elimination of CO from H3Si-OCF by B3LYP-D4 (Psi4) => activation energy Ea 0.531 eV, energy of reaction -2.200 eV
elimination of CF2 from (H3SiO)3Si-CF3 by MP2 (Psi4) => activation energy Ea 1.500 eV, energy of reaction 0.715 eV
attack on F3Si–OH by two HF molecules by MP2 (Psi4) => activation energy Ea 0.044 eV, energy of reaction -0.270 eV
the reaction of two HF with F3Si-OCH3 by OrbMol (a learned potential, on PBE0 structures) => activation energy Ea -0.023 eV, energy of reaction -0.224 eV
elimination of C2F4 from HF2Si-CF2CF3 by OrbMol (a learned potential, on PBE0 structures) => activation energy Ea 1.848 eV, energy of reaction -0.141 eV
reaction of HF with the F2Si unit of an H-terminated Si2O2 ring by CCSD(T) (PySCF, jul-cc-pV(D+d)Z) => activation energy Ea 0.441 eV, energy of reaction -1.566 eV
CF2 leaving F(HO)(H3C)Si-CF3 by OrbMol (a learned potential, on PBE0 structures) => activation energy Ea 1.264 eV, energy of reaction 0.508 eV
attack on F3Si–OSiF3 by two HF molecules by CCSD(T) at the basis limit => activation energy Ea 0.481 eV, energy of reaction -0.150 eV
elimination of CF2 from F(H3SiO)2Si-CF3 by OrbMol (a learned potential, on PBE0 structures) => activation energy Ea 1.284 eV, energy of reaction 0.554 eV
reaction of H3Si–OSiH3 with HF and CH3OH by MP2 (Psi4, basis: jun-cc-pV(Q+d)Z) => activation energy Ea 0.086 eV, energy of reaction -0.167 eV
elimination of CH2CHF from H3Si-CH2CHF2 by OrbMol (a learned potential, on PBE0 structures) => activation energy Ea 1.600 eV, energy of reaction -0.365 eV
elimination of C2H4 from H3Si-CH2CH2F by OrbMol (a learned potential, on PBE0 structures) => activation energy Ea 1.445 eV, energy of reaction -0.704 eV
the reaction of HF with F2(HO)Si-OCH3 by ωB97M-V (Psi4, def2-TZVPD, basis: jun-cc-pV(Q+d)Z) => activation energy Ea 0.508 eV, energy of reaction -0.279 eV